First-principles data

At the GFN1-xTB (tight binding) level, TiS$_2$ (space group P$\bar{3}$m1, #164) (+2.4% biaxial strain in the (0001) plane, other dimensions held) (remark: doubtful: it relaxed to a cell whose proportions differ from the given one's by over 8%) shows a lowest optical phonon at the zone centre (negative if imaginary) of 204.7 cm⁻¹. At the PBEsol level, BaCaZrTiO$_6$ (space group F$\bar{4}$3m, #216) shows a lowest optical phonon at the zone centre (negative if imaginary) of -163.8 cm⁻¹ and a mean electronic relative permittivity of 5.537. At the PBEsol level, Zn$_2$SeS (space group P3m1, #156) (-2% uniaxial strain along [11-20]) shows a lowest optical phonon at the zone centre (negative if imaginary) of 44.00 cm⁻¹, a mean electronic relative permittivity of 6.644 and a long-wavelength refractive index (mean over directions) of 2.578. At the PBE level, AlBN2 (space group P3m1) (-3.6% biaxial strain in the (0001) plane) shows a lowest optical phonon at the zone centre (negative if imaginary) of 300.9 cm⁻¹ and a mean electronic relative permittivity of 4.942. According to PBE, 2H-CuInO$_2$ (space group P6$_3$/mmc, #194) (-0.8% biaxial strain in the (11-20) plane) has a lowest optical phonon at the zone centre (negative if imaginary) of 32.46 cm⁻¹. At the PBEsol level, CaMg$_2$Sb$_2$ (space group P$\bar{3}$m1, #164) (+1.2% biaxial strain in the (10-10) plane) shows a lowest optical phonon at the zone centre (negative if imaginary) of 76.23 cm⁻¹, a mean electronic relative permittivity of 10.68 and a long-wavelength refractive index (mean over directions) of 3.268. At the CHGNet 0.3.0+D3(BJ) (machine-learned potential) level, HfSnO$_4$ (space group Cmmm, #65) (+2.4% biaxial strain in the (001) plane, other dimensions held) shows a lowest optical phonon at the zone centre (negative if imaginary) of 98.93 cm⁻¹. According to LDA, AlGaP$_2$ (space group P$\bar{4}$m2, #115) has a lowest optical phonon at the zone centre (negative if imaginary) of 116.8 cm⁻¹. According to vdW-DF2, PtSeTe (space group P3m1, #156) (at 0.5 GPa) (remark: doubtful: it relaxed to a cell whose proportions differ from the given one's by over 8%) has a lowest optical phonon at the zone centre (negative if imaginary) of 105.1 cm⁻¹. According to PBE, beta-Y$_2$Si$_2$O$_7$ (+1.5% uniaxial strain along [010]) has a lowest optical phonon at the zone centre (negative if imaginary) of 108.8 cm⁻¹. According to PET-OMat-S (machine-learned potential), rutile TiO$_2$ (space group P4$_2$/mnm, #136) (-0.75% biaxial strain in the (001) plane) has a lowest optical phonon at the zone centre (negative if imaginary) of -114.8 cm⁻¹. At the SevenNet-l3i5+D3(BJ) (machine-learned potential) level, tetradymite-type Sb$_2$SeTe$_2$ shows a lowest optical phonon at the zone centre (negative if imaginary) of 42.74 cm⁻¹.